Q: What does DFT-PBEsol give for ThGaGe (space group P-6m2)?
A: The net magnetic moment is 0.0 μB/atom.

Task: estimate the r2SCAN+rVV10 result for NaHgAs (space group P63/mmc, No. 194).
Answer: net magnetic moment 0.0 μB/atom

Q: What does r2SCAN+rVV10 give for ZrSi2-type LuGe2?
A: The net magnetic moment is 0.0 μB/atom.

Q: What does DFT (r2SCAN) give for LiSi8 (space group P-6m2, No. 187)?
A: The net magnetic moment is 0.0 μB/atom.

Q: What does DFT-PBEsol give for RhPd3H4 (space group Pm-3m, No. 221)?
A: The net magnetic moment is 0.0 μB/atom.

Task: estimate the r2SCAN+rVV10 result for Hg4BrF (space group I4mm).
Answer: net magnetic moment 0.0 μB/atom

Task: estimate the DFT (r2SCAN) result for InPb2Sn (space group P4/mmm, No. 123).
Answer: net magnetic moment 0.0 μB/atom

Q: What does DFT (r2SCAN) give for L12 MnZn3 (space group Pm-3m, No. 221)?
A: The net magnetic moment is 0.0 μB/atom.

Task: estimate the DFT (r2SCAN) result for RbSrIrH6 (space group F-43m).
Answer: net magnetic moment 0.0 μB/atom

Q: What does DFT (r2SCAN) give for AgO (space group Pm-3m)?
A: The net magnetic moment is 0.0 μB/atom.

Q: What does vdW-DF-cx give for Nb2Sb3S4F (space group P-6m2)?
A: The net magnetic moment is 0.0 μB/atom.

Q: What does r2SCAN+rVV10 give for CaGa2Br5Cl (space group P1, No. 1)?
A: The net magnetic moment is 0.0 μB/atom.

Q: What does DFT (r2SCAN) give for Li7BiO6 (space group R3m, No. 160)?
A: The net magnetic moment is 0.0 μB/atom.

Task: estimate the DFT (r2SCAN) result for Ca4N2IBr (space group R-3m, No. 166).
Answer: net magnetic moment 0.0 μB/atom

Task: estimate the DFT (r2SCAN) result for C15 YbAl2.
Answer: net magnetic moment 0.0 μB/atom

Q: What does DFT (r2SCAN) give for BaTi2SnO6 (space group R3m)?
A: The net magnetic moment is 0.0 μB/atom.

Task: estimate the r2SCAN+rVV10 result for Hg3I (space group Cmmm, No. 65).
Answer: net magnetic moment 0.0 μB/atom

Task: estimate the hybrid DFT (HSE06) result for KSeO2F (space group P21/m, No. 11).
Answer: net magnetic moment 0.0 μB/atom

Q: What does DFT (r2SCAN) give for Sr3SnS4 (space group Fmm2, No. 42)?
A: The net magnetic moment is 0.0 μB/atom.

Q: What does DFT (r2SCAN) give for CsNaH2 (space group P4/mmm)?
A: The net magnetic moment is 0.0 μB/atom.

Q: What does hybrid DFT (HSE06) give for Na4LiAlS4 (space group I222)?
A: The net magnetic moment is 0.0 μB/atom.

Q: What does r2SCAN+rVV10 give for HfTaC2 (space group P4/nmm, No. 129)?
A: The net magnetic moment is 0.0 μB/atom.

Task: estimate the DFT (r2SCAN) result for LiLa2HO3 (space group Immm, No. 71).
Answer: net magnetic moment 0.0 μB/atom

Task: estimate the DFT (r2SCAN) result for InSbO3 (space group R-3, No. 148).
Answer: net magnetic moment 0.0 μB/atom

Task: estimate the DFT (r2SCAN) result for MgZn2-type ScTc2.
Answer: net magnetic moment 0.0 μB/atom

Task: estimate the r2SCAN+D4 result for (PCl4)(SeCl5) (space group P4/nmm, No. 129).
Answer: net magnetic moment 0.0 μB/atom

Task: estimate the DFT (r2SCAN) result for LuNbB4 (space group P6/mmm, No. 191).
Answer: net magnetic moment 0.0 μB/atom

Task: estimate the DFT-PBEsol result for Sr2RhHg (space group Fm-3m, No. 225).
Answer: net magnetic moment 0.0 μB/atom

Q: What does DFT (r2SCAN) give for PaP (space group Fm-3m)?
A: The net magnetic moment is 0.0 μB/atom.

Q: What does DFT-PBEsol give for Ca2Pd3Sb (space group R-3m, No. 166)?
A: The net magnetic moment is 0.0 μB/atom.

Task: estimate the DFT (r2SCAN) result for YZr2 (space group Cmcm).
Answer: net magnetic moment 0.0 μB/atom

Q: What does DFT (r2SCAN) give for NbP2 (space group C2/m, No. 12)?
A: The net magnetic moment is 0.0 μB/atom.